AgMnF3 (space group Pnma)
functional: a study of an altermagnet's splitting in HSE06 (with r2SCAN+U's k-mesh correction)
remark: from a coarse k-mesh
mean altermagnetic splitting in HSE06: 0.004 eV

orthorhombic perovskite OsNaO3
functional: a study of an altermagnet's splitting in HSE06 (with r2SCAN's k-mesh correction)
mean altermagnetic splitting in HSE06: 0.035 eV

FeGdO3 (space group Pnma, #62)
functional: a study of an altermagnet's splitting in HSE06 (with r2SCAN+U's k-mesh correction)
mean altermagnetic splitting in HSE06: 0.011 eV

PtNi4Mg2O8 (space group I4/mmm, #139)
functional: a study of an altermagnet's splitting in HSE06 (with r2SCAN+U's k-mesh correction)
mean altermagnetic splitting in HSE06: 0.070 eV